Computed values

According to WC, Cu3 S4 Zr1 (P-43m, #215) (remark: doubtful: the average over energy may be far from the value at the Fermi level itself, and can even change the other way) has a density of states within about 0.2 eV of the Fermi energy of 1.032 states/eV per atom.
At the DFT (PBEsol) level, As2 Ba1 Cu2 La1 (P-3m1, #164) shows a bulk modulus of 76 GPa.